DFT results

OH* → H* + O* on the Si-terminated C49-TiSi2(021) surface (a < c < b) was studied in rev-vdW-DF2 (remark: not checked against measurements), where its reaction energy at infinite separation of the adsorbed species equals -0.40 eV.
Within DFT-LDA, layered hexagonal (held flat) AlN with Gd on 16.7% of the cation sites (clamped to the wurtzite phase's (0001) plane at +2% biaxial strain, one quasi-random Al40Gd8N48 cell) (remark: not checked against measurements) is found to have an energy relative to the wurtzite film of 274.4 meV per formula unit.
Within PBEsol on rescaled r2SCAN geometries (VASP), Pd replacing Au at the coherent twin interface with (111) twin plane in cubic gold in Fm-3m, No. 225 (vs. its position in the bulk host) (remark: not checked against measurements) is found to have a site energy ΔE in a hexagonal (ABA) stacking environment, 0.0 Å from the central plane of the planar defect of 0.040 eV and a site energy at 2.4 Å from the fault center (cubic stacking) of 0.024 eV.
the short-circuited TaN(111)/wz-Zn0.67Mg0.33O(0001)/TaN(111) heterostructure with each electrode terminated by its Ta plane (8 cation planes thick, ordered alloy with zigzag chains of the rarer cation, rock-salt TaN strained to fit the film, single domain, at the interface that the polarization points toward) was studied in r2SCAN+rVV10 (remark: not checked against measurements; an interface reacted), where its areal number density of film Mg to electrode Ta contacts equals 11.0 per nm², its min. contact length (film Mg to electrode Ta) equals 3.48 angstrom and its interatomic distance averaged over Mg(film)···Ta(electrode) contacts equals 3.53 angstrom.
Tin on the gallium site in rhombohedral IGZO in R3m, No. 160 (ordered structure, +1 charge state, defect concentration 1×10²⁰ cm⁻³, electron-phonon scattering neglected) was studied in PBEsol (partly with r2SCAN force constants) + T-matrix and Boltzmann transport (remark: the same calculation in r2SCAN missed its lab check on dopants that give free carriers; the defect's scattering is probably a little low; the real, disordered material conducts heat much less well), where its mean phonon relaxation rate due to defect scattering at 0.5 THz equals 0.0066 ns⁻¹, its mean phonon relaxation rate due to defect scattering at 1 THz equals 0.11 ns⁻¹, its mean phonon relaxation rate due to defect scattering at 1.5 THz equals 0.71 ns⁻¹, its mean phonon relaxation rate due to defect scattering at 2 THz equals 2.7 ns⁻¹, its mean phonon relaxation rate due to defect scattering at 3 THz equals 23 ns⁻¹ and its mean phonon relaxation rate due to defect scattering at 4 THz equals 38 ns⁻¹.
a short-circuited SrRuO3/PbTiO3/SrRuO3 (001) capacitor with a tetragonal P4mm film and SrO-terminated electrodes (9 cation planes thick, ending in TiO2, cubic perovskite SrRuO3 strained to fit the film, abrupt single-domain model, polarity named as it started, at the interface that the polarization points away from) was studied in r2SCAN+rVV10 (remark: not checked against measurements; the film lost most of its polarization as it relaxed), where its interfacial separation (outermost film cations to first electrode plane) equals 1.93 angstrom, its intralayer buckling of the electrode's 1st layer equals 0.00 angstrom, its Bader charge per unit area of the electrode half nearer the interface equals 1.20 e/nm², its average atoms-in-molecules (AIM) charge q(O) of the film's outermost oxygen equals -1.29 e and its furthest extent of the film's oxygen beyond its last cation layer towards the electrode equals 0.02 angstrom.
Within rev-vdW-DF2 on r2SCAN+rVV10 geometries, one Ar atom in hydrogenated amorphous carbon (a-C:H, 36 at.% H, C96H54 cell) (bottleneck geometry for a single cell: centre to nearest atom of the empty glass 1.6 Å, shortest guest–glass separation Ar···H 2.04 Å) (remark: not checked against measurements; the glass is a bond-switching model) is found to have a gas permeation barrier, taken as the maximum insertion energy along the easiest path through the glass with respect to the free gas of 2.41 eV and an ETS − E_min for diffusion (TS: highest point of the easiest path through the glass, min: lowest-energy site) of 2.37 eV.
Within r2SCAN ΔSCF on r2SCAN+rVV10 geometries, a C atom (bonded to O and Mo, and to Si of the surface) of intact adsorbed Mo(CO)6 on bare Si(100), with buckled dimers (p(2×2)) (coverage 0.85 per nm²) (remark: not checked against measurements; at best metastable, as a reacted form is lower) is found to have an initial-state part of the C 1s shift (relative to C bonded to O and Mo in gaseous hexacarbonylmolybdenum) of -0.16 eV.
Within r2SCAN ΔSCF on r2SCAN+rVV10 geometries, a C atom (in C8H8O2Ru; bonded to 2 H and 2 C; one of 2 alike) of reacted tricarbonyl(1,3-cyclohexadiene)ruthenium (split into C8H8O2Ru (on Ru) and CO (on Ru)) on bare Ru(0001) (coverage 0.99 per nm²) (remark: not checked against measurements; other products may be lower) is found to have an initial-state part of the C 1s shift (relative to C bonded to 2 H and 2 C in gaseous Ru(chd)(CO)3, after adding the adsorbate-free surface's work function) of 0.68 eV.
Within r2SCAN+rVV10, Y-doped monoclinic Hf0.5Zr0.5O2 (P21/c) with Y on 6.25% of cation sites and charge-compensating vacancies on 1.56% of O sites (lattice-matched to the polar phase's (001) plane under 0% biaxial strain, own minimum-energy orientation, cation disorder from a single Hf15Zr15Y2O63 SQS) is found to have an average QTAIM atomic charge of Y of 2.24 e, an average QTAIM atomic charge of Hf of 2.72 e, an average QTAIM atomic charge of Zr of 2.68 e and an average QTAIM atomic charge of O of -1.35 e.
Within HSE06-D3(BJ)//r2SCAN+rVV10, the reaction OH* + MeSO3H → O3SMe* + H2O (MeSO3H = methanesulfonic acid) on amorphous SiO2 with a methylated surface, used as a model of SiOCH, having 2.8 Si-CH3 and 1.4 OH per square nanometer (1.45 nm² periodic slab model) (remark: not checked against measurements; one patch of a glass that a learned potential made; the slab may have a lower form) is found to have a reaction energy with the products still adsorbed, referenced to the separated reactants of -0.71 eV, a reaction energy including product desorption, relative to the separated reactants of -0.32 eV and a desorption energy E_des of the gas-phase product of 0.40 eV.
the Si adatom on Ru/Si-terminated Pnma Ru2Si(100) (lowest-energy termination, no surface reconstruction) was studied in DFT (PBEsol) (remark: the same calculation in r2SCAN missed its lab check on pure metals' adatoms; this ideal face wouldn't be stable in equilibrium), where its migration energy barrier in the [010] direction equals 1.39 eV and its diffusion barrier Em perpendicular to [010] equals 1.60 eV.
Within PBE0-D3(BJ)/SMD//B3LYP-D4 with 12 explicit outer waters, the substitution of H2O in [MoCl(H2O)5]²⁺ by Cl⁻ to give [MoCl2(H2O)4]⁺ in water (remark: the same calculation in ωB97M-V/SMD missed its lab check; the method's mean absolute error on like measurements is 2.2 log units) is found to have a log10 of the complex formation constant at 25 °C of 1.1.
Within r2SCAN+rVV10, the reaction B-O + H2 → B-H + H-O of one molecule with one B-O bond in B- and P-doped silica glass with B:P:Si = 3:2:14 (simulated as Si28B6P4O75) (at one 1.35 Å bond picked for a low transition state, with the attacked B bonded to 3 O, and the leaving O to 1 B and 1 Si at an angle of 134° to the bond, at the transition state) (remark: the glass is a bond-switching model; the highest of 2 saddles; the attacked bond doesn't fully break) is found to have an imag. freq. (rest of host fixed) of 275 cm⁻¹, a B–O distance (attacked atom to leaving atom) of 1.42 angstrom, a r(B_attacked–H_mol) for the molecule's attacking atom of 1.39 angstrom, a H–H separation between the attacking and transferring atoms of the molecule of 0.99 angstrom and an O(leaving)–H(transferred) distance of 2.30 angstrom.
the reaction SiH4* + Cl* → SiH3* + HCl* on Mo/Si-terminated tetragonal MoSi2(110) was studied in harmonic transition-state theory on optB88-vdW//rev-vdW-DF2 (remark: the same calculation in rev-vdW-DF2 missed its lab check on barriers), where its log10 of the forward rate constant in s⁻¹ at 200 °C, per site at unit coverages equals 0.0, its log10 of the forward rate constant in s⁻¹ at 300 °C, per site at unit coverages equals 2.2, its log10 of the forward rate constant in s⁻¹ at 400 °C, per site at unit coverages equals 3.7 and its log10 of the reverse reaction rate per site in s⁻¹ at unit coverages and 300 °C equals 12.6.
Within rev-vdW-DF2, W(CO)5 adsorbed on W(110) (remark: this method missed its lab check) is found to have a ΔEf [W(s), CH4(g), H2O(g), H2(g) reference] of 4.63 eV.
the second transition state in the aqueous cleavage of the In-O bond of In(OH)2(H2O)-OZn(OH)(H2O)2 (a cluster model of an oxide of In, Ga, Zn or Sn, such as IGZO or ITO) by HF with H3O⁺ (3 further explicit waters, etchant at 1 mol/L, its parts already together, a path on which the metal first binds the new group; at this point: 2 H transfers) was studied in B3LYP-D4/C-PCM, where its In-O bond distance (bond to the leaving group) equals 2.364 angstrom and its magnitude of the imaginary wavenumber equals 824 cm⁻¹.
Within r2SCAN+rVV10, the band of the bend of OH bonded to two Al (the 2nd highest in wavenumber of 3 such; 2 modes per cell) at the reacting site before the step O-H* + SiCl4 → O-SiCl3* + HCl on hydroxylated α-Al2O3(0001), with 15.3 bridging OH per nm² (1.4 nm² cell) (remark: such values missed their lab check in r2SCAN+rVV10; less sure, as it couples to atoms that were held) is found to have a minimum harmonic wavenumber among the band's modes of 806 cm⁻¹ and a highest harmonic frequency in the band of 818 cm⁻¹.
Within transition-state theory on PBE0-D3(BJ), the gas-phase reaction Al(NMe2)3 + H2O → Al(NMe2)2(OH) + HNMe2 (remark: not checked against measurements; the saddle lies below the separated products; the reactants first form a complex; the barrier from the reactants' complex may be much higher) is found to have a log10(k_obs/s⁻¹) under pseudo-first-order conditions, 100 Pa co-reactant, 400 °C of 6.8.
Within ωB97M-V/SMD//B3LYP-D4, the aqueous cleavage of the As-O bond of As(OH)2-OAs(OH)2 (a cluster model of the native oxide of a III-V compound of As) by H3PO4 (direct mechanism with no adduct intermediate, 3 additional explicit waters, etchant concentration 1 mol/L) (remark: this method missed its lab check; the change with temperature is unreliable) is found to have an overall free-energy barrier ΔG‡ (80 °C, largest climb from the reactants or any earlier minimum) of 68.9 kJ/mol, a log10(k_Eyring/s⁻¹) per bond at 80 °C with 1 mol/L etchant of 2.7, an overall free-energy barrier ΔG‡ (160 °C, largest climb from the reactants or any earlier minimum) of 82.4 kJ/mol and a log10(k_Eyring/s⁻¹) per bond at 160 °C with 1 mol/L etchant of 3.0.
Within r2SCAN+rVV10, the etch step (*Ge)(*GeH)2GeH + HF(g) → (*Ge)(*GeH)2GeF + H2(g) (HF replacing H) on H/Ge(110) at a coverage of one H on every top-layer Ge atom (lateral cell size: 1.36 nm²) (remark: its k-points omit Γ, so the gap may be too wide) is found to have a position of the slab's lowest empty electronic level after the step and loss of any gaseous product (vacuum level set to zero) of -3.05 eV.
Within r2SCAN meta-GGA, bulk InAs (F-43m) in which Cd substitutes for 6.25% of the In (N_Cd = 1.1×10²¹ cm⁻³) (periodic doping, neutral charge state, lattice vectors held at pristine r2SCAN+rVV10 values, SOC off) (remark: the same calculation in HSE06 missed its lab check) is found to have a theoretical Eg(charged) − Eg(neutral) for the undoped host with as many holes in jellium of 0.021 eV, a blue shift of the absorption edge of the undoped host at the same hole concentration in jellium of 0.573 eV, an optical mass of the pristine host at the same hole density with compensating jellium of 0.504 m_0 and an unscreened plasma energy of the pristine host with as many holes and a uniform compensating background charge of 1.74 eV.
Within HSE06 hybrid DFT, boron in an interstitial position in 4H-carborundum (4H polytype, charge state +3) (remark: from a small supercell, whose images affect the defect strongly) is found to have a shortest B–C interatomic distance of 1.72 angstrom, a k_stretch(B–C) for the nearest C of 3.0 eV/Å², a 2nd to 4th shortest B–C interatomic distance of 1.75 angstrom, a bond-stretching force constant between boron and each of its 2nd to 4th closest carbon atoms of 1.6 eV/Å², a B–Si interatomic distance (6 closest Si neighbours) of 2.30 angstrom and a longitudinal force constant ΦL(B–Si) for the 6 Si atoms nearest to B of 5.7 eV/Å².
Within ωB97M-V//ωB97X-D3(BJ), the loss of F⁻ from BHF2 on gas-phase electron attachment to leave neutral BHF (remark: not checked against measurements) is found to have a reaction threshold energy from thermochemistry at 0 K of 4.11 eV.
Within DD-r2SCAN, rhodium in an interstitial position in wurtzite gallium mononitride (lowest-energy configuration for each charge state) (remark: not checked against measurements) is found to have a relaxation volume in charge state +1 with the Fermi level at the valence band maximum of 16.5 Å^3, a charge-state +1 relaxation volume, Fermi level pinned to the conduction band edge of 22.5 Å^3, a slope of defect formation energy vs. (001) biaxial tensile strain, charge state +1, Fermi level at VBM of -416 meV/% and a strain sensitivity of the charged-state formation energy at the VBM, q = +1, uniaxial tensile stress along [100], signed per unit tensile strain of -140 meV/%.
A B atom (in B2H6; bonded to 3 H, and to O of the surface) of reacted B2H6 (rearranged) on bare monoclinic ZrO2(-111) (coverage 0.75 per nm²) was studied in r2SCAN on r2SCAN+rVV10 geometries (remark: other products may be lower), where its B Bader charge (ground state) equals 1.96 e, its net Bader charge of the core-ionized boron atom, core-hole charge included equals 0.70 e and its number of electrons gained by the adsorbate on core-hole formation from Bader analysis, which overestimates the charge transfer equals 0.52.
Within harmonic transition-state theory on RPBE//rev-vdW-DF2, hydrogen abstraction from NH3* by acac*, yielding NH2* and Hacac*, on Ir(211) (Hacac: acetylacetone (enol), acac: acetylacetonate) (remark: the barrier may be too low, as DFT didn't follow the whole path) is found to have a log10 of the forward rate constant in s⁻¹ at 200 °C, per site at unit coverages of 1.6, a log10 of the forward rate constant in s⁻¹ at 300 °C, per site at unit coverages of 3.5, a log10 of the forward rate constant in s⁻¹ at 400 °C, per site at unit coverages of 4.9 and a log10 of the reverse reaction rate per site in s⁻¹ at unit coverages and 300 °C of 5.9.
Within r2SCAN+rVV10, Be-doped polar orthorhombic Hf0.5Zr0.5O2 (Pca2₁) with Be on 6.25% of cation sites and charge-compensating vacancies on 3.12% of O sites (unstressed, disorder represented by a single Hf15Zr15Be2O62 quasirandom cell) is found to have an effective coordination number (ECN) of Be of 3.4, a mean interatomic distance from Be to its bonded neighbors of 1.609 angstrom, an effective coordination number (ECN) of Hf of 6.5, a mean interatomic distance from Hf to its bonded neighbors of 2.118 angstrom, an effective coordination number (ECN) of Zr of 6.5 and a mean interatomic distance from Zr to its bonded neighbors of 2.141 angstrom.
Within CCSD(T)//ωB97X-D3(BJ), the dissociative (e,2e) reaction of gas-phase MoCl yielding Mo⁺ and atomic Cl (remark: not checked against measurements) is found to have a reaction threshold energy from thermochemistry at 0 K of 10.81 eV.
the fcc Cu(111) / Mo-terminated A15 Mo3Si(001) junction (from bottom to top, interface supercell of 17:4 surface cells, strain no more than 1.9%, close-packed rows 7° off those of the crystal before) was studied in RPBE (remark: the same calculation in r2SCAN missed its lab check; an idealized interface; a lower structure may exist), where its work of adhesion between lower Cu and upper Mo3Si equals 2.85 J m-2.
Within r2SCAN meta-GGA, Rh in Fm-3m (in uniaxial strain normal to (111), lateral lattice held) (remark: run without spin, though a magnetic state lies lower at the highest stress; past the first instability in r2SCAN) is found to have a true stress at 12% elongation of 37.0 GPa, a true stress at 15% elongation of 39.8 GPa, a true stress at 18% elongation of 41.1 GPa, a true stress at 21% elongation of 41.3 GPa, a true stress at 24% elongation of 40.8 GPa and a true stress at 27% elongation of 39.6 GPa.
An O atom (neighbours Zn at 1.93 Å (which has 4 O), Zn at 2.08 Å (4 O), In at 2.13 Å (4 O), In at 2.48 Å (6 O); 1.81 Å from the defect) at an O vacancy (charge +2; the missing O was bonded to 4 In; nearest metals In at 2.2 Å, In at 2.5 Å, In at 2.6 Å, In at 2.6 Å and Zn at 2.9 Å) in amorphous ternary oxide containing indium and zinc in a mole ratio of 1 to 3 was studied in LAK ΔSCF on r2SCAN geometries (remark: not checked against measurements; a learned potential made the glass; without the cell's charged background, about 0.2 eV higher per unit of positive charge), where its XPS chemical shift ΔEb of the O 1s level relative to its mean in the defect-free film equals 0.90 eV.